DFT results

## SnSiO4 (P312)
CHGNet 0.3.0 (machine-learned potential) results
volume per atom: 20 Å^3/atom